Calculated properties

| Crystal | Case | Functional | Remark | Electron affinity [eV] |
|---|---|---|---|---|
| PtSe4Sn | 2D sheet, +2.4% biaxial strain in its plane | PBE | - | 4.66 |
| Bi5SbSeTe8 | 2D sheet | r2SCAN | - | 4.36 |
| BiInSe3 | 2D sheet, +1.6% biaxial strain in its plane | r2SCAN | doubtful | 5.10 |
| GeP | 2D sheet, +2.4% biaxial strain in its plane | HSE06@PBE | - | 3.82 |
| MoO3 | 2D sheet, -0.75% biaxial strain in its plane | HSE06 | - | 6.76 |
| ZrS2 | sheet, +4% uniaxial strain along a shortest lattice vector, other dimensions held | HSE06 | - | 4.88 |
| WMoS2Se2 | sheet, +3.2% uniaxial strain along a shortest lattice vector | r2SCAN | - | 4.28 |
| ordered WS1.5Te0.5 | 2D sheet | r2SCAN | doubtful | 3.32 |
| MoS2 | 2D sheet, +1.6% biaxial strain in its plane | revPBE | - | 4.28 |
| BiSbTe3 | 2D sheet | PBE | - | 4.45 |
| AlN | 2D sheet | PBE+D4 | - | 1.90 |
| WMoO6 | sheet, -1% biaxial strain in its plane | PBEsol | doubtful | 7.81 |